DFT results

crystal & symmetry & case & functional & remark & E_vac − E_VBM [eV] \\
\hline
InGaAlSb3 & Imm2 & (001) surface, ending in Sb over Ga, Sb and Al, from the bulk band edges & r2SCAN+rVV10 & - & 5.28 \\
triclinic C₁₀H₁₂FeN₆O₂PdS₄ & P1̄ & (101̄) slab, H-terminated, with CN (out of CHN), N, 2 H, half a plane of C, 2 C, half a plane of H, H, C, N, CH (out of CHN) and HS beneath, from the bulk band edges & hybrid DFT (HSE06) & - & 6.18 \\
tetragonal MgHgCd₂Se₄ & I4̄2m & (110) slab, Cd₂Se₂-terminated, with MgHgSe₂ beneath, from the bulk band edges & hybrid DFT (HSE06) & - & 6.32 \\
orthorhombic SrGaH₅ & Pnma & (101) slab, terminated by half a plane of H, with 2 H, GaH, half a plane of H and Ga beneath, from the bulk band edges & DFT (r2SCAN) & - & 5.96 \\
triclinic C₁₆H₁₂NiO₁₂ & P1̄ & (11̄1) slab, terminated by H₂O (out of H₂O₂), with half a plane of H, O (out of H₂O₂) and H₂O beneath, from the bulk band edges & hybrid DFT (HSE06) & - & 6.50 \\
monoclinic lutetium orthosilicate & P2₁/c & (001) slab, O-terminated, with half a plane of Lu₂Si₂O₂, O, O and O beneath, from the bulk band edges & hybrid DFT (HSE06) & - & 8.90 \\
Zn2TeSe & Cm & (30-1) surface, ending in ZnTeSe (out of Zn3Te2Se2) over Zn, from the bulk band edges & hybrid DFT (HSE06) & - & 5.81 \\
triclinic C₈H₈NO₉Pr & P1̄ & (11̄0) slab, terminated by half a plane of H, with C, H, HO, 2 H, CO, C and CHO₃ beneath, from the bulk band edges & r2SCAN+rVV10 & 4f levels left out & 5.58 \\